Calculated properties

CdSnF6 [No. 14], NSP calculation by r2SCAN+rVV10 -> density 4.83 g/cm³, cohesive energy 3.93 eV/atom
KSr3N8 [No. 123] by r2SCAN+rVV10 -> density 3.68 g/cm³, energy above competing phases 25 meV/atom, cohesive energy 4.35 eV/atom, states at Fermi level 0.30 per eV per atom
CsNbTeO6 [No. 149] by DFT-r2SCAN -> density 4.52 g/cm³, energy above competing phases 102 meV/atom, cohesive energy 4.92 eV/atom
RbNa2Ba2H4Br2F [I4/mmm] by DFT-r2SCAN -> density 3.75 g/cm³, cohesive energy 3.06 eV/atom
SrLaO(OH)Se [No. 166] by optB86b-vdW -> density 4.99 g/cm³, energy above competing phases 41 meV/atom
Sc5Te4Se4 [P-1] by DFT-r2SCAN -> density 4.83 g/cm³, energy above competing phases 88 meV/atom, cohesive energy 4.59 eV/atom, states at Fermi level 0.11 per eV per atom
Sr3Ga3Ge2TaO14 [No. 150] by DFT-r2SCAN -> density 5.42 g/cm³, energy above competing phases -19 meV/atom, cohesive energy 5.58 eV/atom
ordered NiGa0.5Al0.5 [No. 225] by DFT-r2SCAN -> density 7.54 g/cm³, energy above competing phases 21 meV/atom, cohesive energy 4.44 eV/atom, states at Fermi level 0.41 per eV per atom
Li2MoO4 [Pnma] by r2SCAN+U+rVV10 -> density 3.61 g/cm³, energy above competing phases 66 meV/atom [expt.: Li2MoO4 (R-3): density 3.03 g/cm³ (single crystal)]
ThP2O7 [No. 4] by DFT-r2SCAN -> density 3.76 g/cm³, energy above competing phases 25 meV/atom, cohesive energy 6.22 eV/atom [expt.: ThP2O7 (α, cubic, Pa-3): density 4.06 g/cm³ (powder)]
W3PtC2 [P-6m2] by DFT-r2SCAN -> density 17.54 g/cm³, cohesive energy 7.62 eV/atom, states at Fermi level 0.259 per eV per atom
La2ZrV2N6 [I4/mmm] by DFT-r2SCAN -> density 6.64 g/cm³, energy above competing phases 70 meV/atom, cohesive energy 6.19 eV/atom, states at Fermi level 0.36 per eV per atom